According to r2SCAN, Se on S's site next to interstitial H in 2H-MoS2 (space group P63/mmc) (2H polytype, at the measured lattice, charge +1, atom: S with 1 H at 1.37 Å and 3 Mo at 2.37 Å, 1.4 Å from the defect) has a QTAIM atomic charge of S in the ground state of -0.51 e and a shift in the QTAIM atomic charge of S from its value in the defect-free crystal of 0.11 e.
At the r2SCAN level, sulfur trapped by the titanium vacancy in TiC (space group No. 225) (S next to 5 Ti and 6 C, host C displaced off the lattice sites) shows a net Bader charge of sulfur of -1.10 e and a V$_{Bader}$(S) of 15.7 Å^3.